Computed values

At the MS-PBEl level, HfTiS3Se (Cm) (+1.8% shear strain between [001] and [010]) shows a calculated energy gap of 0.42 eV.